Simulation summary

the surface reaction RuF5(ads) + AlH3(ads) → AlH3F(ads) + RuF4(ads) on Al-terminated RuAl(100) was studied in optB88-vdW//rev-vdW-DF2 (remark: this method puts whole depositions too far uphill), where its reaction energy (each species adsorbed separately) equals -2.39 eV.
the dissociation of adsorbed HBr into adsorbed Br and H on Si-terminated Mo5Si3(110) was studied in harmonic transition-state theory on optB88-vdW//rev-vdW-DF2 (remark: the same calculation in rev-vdW-DF2 missed its lab check on barriers; no saddle was found on the path), where its log10 of the forward rate constant in s⁻¹ (200 °C) equals 12.9, its log10 of the forward rate constant in s⁻¹ (300 °C) equals 13.0, its log10 of the forward rate constant in s⁻¹ (400 °C) equals 13.1, its log10 of the backward rate constant in s⁻¹ (300 °C, per site at unit coverages) equals -3.1 and its log10 of the reaction probability per collision from the gas (300 °C) equals 0.0.
Within rev-vdW-DF2, adsorbed SO2 on clean NiAl(110) (adsorbed as the whole molecule, 1.08 per square nanometre) (remark: the same calculation in r2SCAN+rVV10 missed its lab check) is found to have an adsorption energy (negative if bound) of -2.23 eV.
Within RPBE, pseudomorphic Nb on Au(100) (remark: the same calculation in r2SCAN+rVV10 missed its lab check on wetting) is found to have an energy per atom to add monolayer 1 from the unstrained bulk metal (negative if it wets) of 1.00 eV, a change in surface energy from the first monolayer, against the bulk metal of 1.82 J/m², a binding energy per atom of the first monolayer against free atoms (positive if bound) of 5.38 eV and an energy per atom to bury the first monolayer under the substrate's top layer of -1.34 eV.
Within r²SCAN+rVV10, an unsupported (111) nanosheet comprising 5 cationic layers of orthorhombic Pca21-HfO2 (polarization along c, NH substituted for O on both surfaces, 2 per surface per 45 Å² cell) (remark: not checked against measurements; sensitive to the arrangement of H; the k-mesh can miss a band edge) is found to have an ionisation energy (polarization's positive face) of 4.68 eV, an ionisation energy (polarization's negative face) of 6.17 eV, an electron affinity (polarization's positive face) of 1.37 eV, an electron affinity (polarization's negative face) of 2.86 eV and a calculated band gap (counting any surface states) of 3.31 eV.
CsCl-type LuCd in Pm-3m, cubic (geometry optimized at the r²SCAN level) was studied in PBEsol + Boltzmann transport with a constant mean free path (remark: the same calculation in r2SCAN missed its lab check; the mean Hall coefficient's sign depends on the scattering that is assumed), where its ordinary weak-field Hall coefficient at 295 K (negative if electron-like) equals 0.813 ×10⁻¹⁰ m³/C.
The etch step (*O)2HfF2 + H2O(g) → (*O)HfF2(OH) + *OH (H2O breaking the Hf-O back bond; once the site has reacted with 1 HF; Hf in place of the reacting Si atom; the site also has a dative bond to *OH) on α-cristobalite SiO2(101) with 4.9 single silanols per nm² (1.63 nm² cell) was studied in RPBE//r²SCAN+rVV10 (remark: not checked against measurements; other bonds change too), where its reaction energy (from the separated reactants to the product, at the best site found) equals 0.02 eV.
one Ga atom on free-standing monolayer 1H-MoS2 with a vacancy of one Mo and three of its S neighbours (cut from the upper face) was studied in rev-vdW-DF2 on r²SCAN+rVV10 geometries (remark: the same calculation in r2SCAN+rVV10 missed its lab check), where its binding energy (at its deepest site, against the free atom, positive if bound) equals 2.82 eV, its energy relative to the free atom (at the transition state for passing through) equals -2.29 eV, its energy relative to an adatom on the pristine sheet (at its deepest site) equals -1.50 eV and its energy relative to an adatom on the pristine sheet (at the transition state for passing through) equals -0.98 eV.
Within harmonic transition-state theory on optB88-vdW//rev-vdW-DF2, the ring-opening step cyclo[CCH(O)CHCCHCH]* -> CHCCHCHCCHO* on the W(110) surface (remark: the same calculation in rev-vdW-DF2 missed its lab check on barriers) is found to have a log10 of the forward rate constant in s⁻¹ (200 °C) of 10.7, a log10 of the forward rate constant in s⁻¹ (300 °C) of 11.2, a log10 of the forward rate constant in s⁻¹ (400 °C) of 11.6 and a log10 of the backward rate constant in s⁻¹ (300 °C) of -4.6.
Within ωB97M-V//ωB97X-D3(BJ), the gas-phase dissociative electron attachment e⁻ + CoCp(PH3) → Co(PH3) + Cp⁻ (remark: not checked against measurements; a ground state's spin is unsure) is found to have a thermochemical threshold energy at 0 K of 2.17 eV.
Within PBEsol on r²SCAN+rVV10 geometries, wurtzite AlN with B replacing Al at the 180° domain wall on (21-30) (IDB*, 1 kink/2½ cells, kinks shift with the DW step, ε_biaxial = +4% ⊥ polar axis, q = 0, 1 defect/83 Å² of DW) (remark: not checked against measurements) is found to have a binding energy to the wall (positive if they attract) of 0.093 eV and a size of its energy difference between the two domains of 0.000 eV.
Within rev-vdW-DF2, Br in place of one Sc atom 2.6 Å below the Al/Sc-terminated Al3Sc(111) surface (Br relaxes off the site) is found to have a height of Br above the clean surface's top atoms of -1.49 Å, a displacement of Br from the lattice site of 1.19 Å, a distance from Br to the nearest Al of 2.67 Å, a Bader charge of Br of -0.96 e and a largest displacement of a host atom of 0.84 Å.
Within r2SCAN, a Ga atom (bonded to 4 O; 2.69 Å from the defect) at an O vacancy holding two H (charge +2; as one H on metal and a hydroxyl; the missing O was bonded to 3 Ga; nearest metals Ga at 1.6 Å, Ga at 2.0 Å, Ga at 2.7 Å, Ga at 3.4 Å and Ga at 3.4 Å) in amorphous Ga-Zn-O with Ga:Zn = 2:1 (remark: such values missed their lab check; a learned potential made the glass; includes a lasting rearrangement of the glass) is found to have a quadrupole coupling C_Q of ⁷¹Ga of -9.3 MHz and a field-gradient asymmetry η of 0.83.
Within RPBE, the Σ3 (110) twist grain boundary in rock-salt HfN (remark: not checked against measurements) is found to have a grain boundary energy of 1.528 J/m².
Within r²SCAN+rVV10, polar orthorhombic ZrO2 (space group Pca2₁) (film orientation (111), biaxial strain -2%, domain state: single, tensor axes: 1 = long axis, 3 = P direction from the fluorite reference) (remark: not checked against measurements) is found to have a piezoelectric constant d33,f of a clamped film (along its normal) of -3.53 pm/V.
Within r²SCAN+rVV10, the reaction SiMe3(NMe2) → SiMe3* + NMe2* (dissociative adsorption) on bare α-Al2O3(0001) (1.37 nm² cell) is found to have a Bader charge of the reacting O atom at the transition state of -1.69 e, a Bader charge of the reacting Al atom at the transition state of 2.56 e, a Bader charge of the reacting Si atom at the transition state of 2.96 e and a Bader charge of the reacting N atom at the transition state of -1.53 e.
ion-pair production in the gas phase (e + AlH2(OH) → AlH(OH)⁺ + H⁻ + e) was studied in B2GP-PLYP-D3(BJ)//ωB97X-D3(BJ) (remark: not checked against measurements), where its thermochemical threshold energy at 0 K equals 10.03 eV.
Within r²SCAN+rVV10, beryllium-doped Hf0.5Zr0.5O2, antipolar orthorhombic phase (Pbca), 9.38% of cation sites doped, 4.69% of oxygen sites vacant as compensation (0 GPa, Zr15Hf14Be3O61 quasirandom supercell, single configuration) (remark: not checked against measurements) is found to have an energy relative to the polar Pca21 phase of -24.2 meV per formula unit.
The substitutional-interstitial Al-C pair (Al on the Ru site) in Ru in P63/mmc, hexagonal (separated by 2.07 Å, 2 host atoms adjacent to both, 5 Ru around C, 96-site supercell) was studied in PBEsol on rescaled r²SCAN geometries (remark: not checked against measurements; the interaction reaches far, so further shells and periodic images may matter), where its binding energy (positive if they attract) equals 0.083 eV.
monoclinic (P21/c) ZrO2 with Ti on 6.25% of the cation sites (clamped to the polar phase's (001) plane at -1% biaxial strain, in its own lowest orientation, one quasi-random Zr30Ti2O64 cell) was studied in r²SCAN+rVV10, where its mean Born effective charge of Ti equals 5.21 e, its mean Born effective charge of Zr equals 5.33 e and its mean Born effective charge of O equals -2.66 e.
the gas-phase reaction SnCl3(hmds) → SnCl3 + hmds (hmds: bis(trimethylsilyl)amido) was studied in a collision-limit estimate on r²SCAN-D4//PBE0-D3(BJ) (remark: not checked against measurements), where its log10 of an upper bound on the high-pressure rate constant in s⁻¹ (200 °C) equals -11.4, its log10 of an upper bound on the high-pressure rate constant in s⁻¹ (300 °C) equals -5.7 and its log10 of an upper bound on the high-pressure rate constant in s⁻¹ (400 °C) equals -1.7.
Within optB88-vdW//rev-vdW-DF2, cleavage of SiICH3* into CH3* and SiI* on PtSi(011) terminated by Si (axis convention b < a < c) (remark: not checked against measurements) is found to have a reaction energy (each species adsorbed separately) of -0.50 eV.
gaseous SiH2(tBu) (name: (tert-butyl)dihydridosilicon) was studied in binary-encounter-Bethe (BEB) theory on Hartree-Fock orbitals with an ωB97M-V threshold (remark: not checked against measurements), where its electron-impact ionization rate coefficient (Maxwellian electrons, kT = 2 eV) equals 5.4e-16 m³/s, its electron-impact ionization rate coefficient (Maxwellian electrons, kT = 3 eV) equals 3.5e-15 m³/s, its electron-impact ionization rate coefficient (Maxwellian electrons, kT = 5 eV) equals 2.1e-14 m³/s and its electron-impact ionization rate coefficient (Maxwellian electrons, kT = 10 eV) equals 1e-13 m³/s.
the gas-phase reaction SiMe3(NSi2H6) → SiMe3 + NSi2H6 (NSi2H6: disilylamido) was studied in a collision-limit estimate on CCSD(T)//PBE0-D3(BJ) (remark: not checked against measurements), where its log10 of an upper bound on the high-pressure rate constant in s⁻¹ (200 °C) equals -33.9, its log10 of an upper bound on the high-pressure rate constant in s⁻¹ (300 °C) equals -24.6 and its log10 of an upper bound on the high-pressure rate constant in s⁻¹ (400 °C) equals -18.0.
Within HSE06 on r²SCAN geometries, a Zn atom (neighbours O at 1.89, 1.93, 1.94 and 2.19 Å; nearest metal Ga at 2.77 Å; 2.83 Å from the defect) at an O vacancy (charge +2; the missing O was bonded to 1 In, 2 Ga and 1 Zn; nearest metals Ga at 2.1 Å, Ga at 2.2 Å, In at 2.5 Å, Zn at 2.8 Å and Ga at 3.7 Å) in InGaZnO4 in a low-density amorphous state at 5.53 g/cm³ (remark: such values missed their lab check; a learned potential made the glass) is found to have a quadrupole coupling C_Q of ⁶⁷Zn of 33.1 MHz and a field-gradient asymmetry η of 0.51.
An O atom (bonded to 2 In and 2 Zn; 3.47 Å from the defect) at an O vacancy holding one H (charge +1; as H on metal; the missing O was bonded to 2 Ga and 1 Zn; nearest metals Ga at 1.9 Å, Zn at 1.9 Å, Ga at 2.4 Å, Ga at 2.4 Å and Ga at 3.4 Å) in amorphous In-Ga-Zn oxide (In:Ga:Zn = 2:1:1) was studied in r2SCAN (remark: such values missed their lab check; a learned potential made the glass; the sign means little, as η is near 1), where its quadrupole coupling C_Q of ¹⁷O equals 1.20 MHz and its field-gradient asymmetry η equals 0.93.
Within rev-vdW-DF2 with HSE06 band edges, Sn on Si's site in α-Si3N4 in P31c (on the 6c site with 4 N neighbours at a mean 1.74 Å, with the pure elements as reservoirs) (remark: not converged with the cell's size; not checked against measurements) is found to have a formation energy with Fermi level in mid gap of 4.39 eV and a most stable charge with Fermi level in mid gap of 0.00 e.
the second transition state in the aqueous cleavage of the Si-O bond of Si(CH(CH3)2)(OH)2-OSiH3 (a cluster model of a low-k film or a silane's monolayer) by OH⁻ (3 further explicit waters, etchant at 1 mol/L, associative path; at this point: Si-O breaks) was studied in B3LYP-D4/C-PCM, where its Si-O distance (bond to the leaving group) equals 2.243 Å and its magnitude of the imaginary frequency equals 168 cm-1.
V_O near the a-HfO2/a-InGaZn4O7 interface (distance to interface 2 = 5.1 Å, in a-InGaZn4O7, neighbors 2 × Ga, 2 × Zn, EF − E_VBM(a-InGaZn4O7) = 0, μ from the O2 molecule) was studied in r2SCAN (remark: one site in one model; the defect moves or rebonds away from this site; a lower structure may be missing; not checked against measurements), where its formation energy (charge +2) equals 0.22 eV.
Within scalar-relativistic ωB97M-V, an isolated neutral Si–La atom pair (lowest-energy spin-unrestricted solution found) (remark: unlike r2SCAN's) is found to have a net number of unpaired spins (0.25 Å apart) of 5 and a net number of unpaired spins (0.3 Å apart) of 5.
the dissociation of PtCl(CO)2 into Pt(CO)2 and Cl in the gas phase was studied in r²SCAN-D4//ωB97X-D3(BJ) (remark: not checked against measurements), where its bond dissociation energy at 0 K equals 2.31 eV.
An O atom (bonded to 2 In and 1 Ga; 2.55 Å from the defect) at an O vacancy holding two H (charge 0; as two H on metals; the missing O was bonded to 1 In, 1 Ga and 2 Zn; nearest metals Ga at 1.9 Å, Zn at 2.1 Å, Zn at 2.1 Å, In at 2.4 Å and Zn at 3.3 Å) in non-crystalline In–Ga–Zn oxide with [In]:[Ga]:[Zn] = 2:1:3 was studied in HSE06 on r²SCAN geometries (remark: such values missed their lab check; a learned potential made the glass), where its quadrupole coupling C_Q of ¹⁷O equals 5.15 MHz.